First-principles data

Calculations on the reaction O-H* + Hf(NEtMe)4 → O-Hf(NEtMe)3* + HNEtMe (Hf(NEtMe)4 = tetrakis(ethylmethylamido)hafnium) at a full inhibitor layer of ethanol (bound by EtOH + OH* → C2H5O* + H2O; 5.9 per nm²), less one molecule per cell, on amorphous HfO2 with 6.7 OH per nm² (1.19 nm² cell) with HSE06-D3(BJ)//r2SCAN+rVV10 (remark: not checked against measurements; crowded by its periodic images; one patch of a glass that a learned potential made) yield a reaction barrier from the adsorbed state of 2.36 eV.
With optB88-vdW//r2SCAN+rVV10, we obtain for the reaction MoO2(acac)2 → C10H13MoO6* + H* (by C-H scission, on the surface's metal atoms; MoO2(acac)2 = bis(acetylacetonato)dioxomolybdenum) at a full inhibitor layer of aniline (bound by aniline → C6H6N* + ½ H2; 4.5 per nm²), less one molecule per cell, on bare TiN(100) (1.78 nm² cell) (remark: not checked against measurements; from a constrained structure, not a true saddle; its electronic state is in doubt; other bonds change too) a reaction barrier from the adsorbed state of 1.12 eV.
Calculations on the reaction MoCl5 → MoCl4* + Cl* (opening one of the surface's Si-O bonds) on (101) face of α-cristobalite (SiO₂) bearing 4.9 OCH₃ groups per square nanometer (1.63 nm² cell) with HSE06-D3(BJ)//r2SCAN+rVV10 (remark: r2SCAN+rVV10 missed its lab check on barriers; a lower path may exist) yield a reaction barrier from the adsorbed state of 3.07 eV and an energy of the transition state with respect to the separated reactants of 2.25 eV.